{"compound": "Bi₂Se₂S", "space_group": "Pnma", "system": "Ni_Bi defect, direct coordinates 0.01 0.25 0.17, Wyckoff symbol 4c", "method": "HSE06", "remark": "further charges may be stable", "(+3/-1) CTL above the VBM [eV]": 0.76, "(+3/-1) CTL below the CBM [eV]": 0.77, "(-1/-2) CTL above the VBM [eV]": 0.93, "(-1/-2) CTL below the CBM [eV]": 0.61}